DFT results

## K2N2Se [C2/c, no. 15]
DFT-HSE06 results
theoretical least direct gap: 2.86 eV
theoretical band gap with spin-orbit coupling: 2.70 eV

## As2O6RbTl [C2/c, no. 15]
DFT-r2SCAN results
mean Bader basin volume (Rb): 25.5 Å³
mean Bader basin volume (Tl): 26.8 Å³
mean Bader basin volume (As): 8.7 Å³
mean Bader basin volume (O): 17.7 Å³

## BBaGe2Ru2 [P4/mmm, no. 123]
DFT-r2SCAN results
wavelength (dip in reflectance): 460 nm
reflectance (dip in reflectance): 33 %

## BaYbI4 [P2/m]
r2SCAN+rVV10 results
electron mass within layers: 0.49 m_e
electron density of states mass: 0.72 m_e
effective density of conduction states at 300 K: 1.5e+19 per cm³
distance to the next conduction band: 0.33 eV
distance to the next valence band: 0.00 eV

## PtRh2W [Ama2, no. 40]
DFT-r2SCAN results
mean Bader basin volume (W): 12.9 Å³
mean Bader basin volume (Rh): 14.3 Å³
mean Bader basin volume (Pt): 16.3 Å³

## double perovskite Ba2MoO6Zn
DFT-r2SCAN results
field gradient Vzz (Ba): 0.00 ×10²¹ V/m²
field gradient Vzz (Zn): 0.00 ×10²¹ V/m²
field gradient Vzz (Mo): 0.00 ×10²¹ V/m²
field gradient Vzz (O): 2.98 ×10²¹ V/m²
field gradient's asymmetry (O): 0.00
quadrupole coupling size (O): 1.84 MHz

## Ho6Zn23 [Fm-3m]
DFT-r2SCAN results
electrons per atom (filled shells, Ho 5d): 2.9
band centre from the Fermi level (filled shells, Ho 5d): -2.07 eV
electrons per atom (filled shells, Zn 3d): 10
band centre from the Fermi level (filled shells, Zn 3d): -7.69 eV

## MnN4SrZr2 [Cmcm, no. 63]
DFT-HSE06 results
theoretical band gap: 0.23 eV

## Br6GaHfTl [P-31c, no. 163]
r2SCAN+rVV10 results
electrons per atom (filled shells, Hf 5d): 2.5
electrons per atom (filled shells, Br 4p): 5.3
band centre from the valence band top (filled shells, Br 4p): -2.44 eV

## Cu3La2RhSb4 [P-4m2, no. 115]
DFT-r2SCAN results
field gradient Vzz (La): -2.14 ×10²¹ V/m²
field gradient's asymmetry (La): 0.36
quadrupole coupling size (La): 10.7 MHz
highest NQR line (La): 2.26 MHz
field gradient Vzz (Rh): -0.31 ×10²¹ V/m²
field gradient's asymmetry (Rh): 0.00

## C14H18Cl2N2Pd [P-1, no. 2]
r2SCAN+rVV10 results
electrons per atom (filled shells, N 2p): 3.6
band centre from the valence band top (filled shells, N 2p): -5.26 eV
electrons per atom (filled shells, H 1s): 0.7
band centre from the valence band top (filled shells, H 1s): -5.21 eV
electrons per atom (filled shells, Pd 4d): 8.7
band centre from the valence band top (filled shells, Pd 4d): -1.41 eV

## AsBa4OSb [Cmcm, no. 63]
r2SCAN + SOC results
valence spin splitting: 0.00 meV
valence spin splitting coefficient α: 0.00 eV Å
conduction spin splitting: 0.00 meV
conduction spin splitting coefficient α: 0.00 eV Å

## TiMnRhSi [F-43m]
DFT-r2SCAN results
electrons per atom (filled shells, Si 3p): 3.0
band centre from the valence band top (filled shells, Si 3p): -4.50 eV

## F2NpO2 [R-3m, no. 166]
r2SCAN+rVV10 results
bulk over shear modulus: 2.23
longitudinal sound speed: 3.22 km/s
transverse sound speed: 1.70 km/s
mean sound speed: 1.90 km/s
Debye temperature: 229 K
minimum lattice thermal conductivity: 0.60 W/(m K)

## CsF6KPu [P-31c, no. 163]
DFT-r2SCAN results
distance to the next valence band of its spin: 0.00 eV
distance to the valence top of the other spin: 2.74 eV

## Co2Te3V [P2_1/m, no. 11]
r2SCAN+rVV10 results
volume: 22.3 Å³ per atom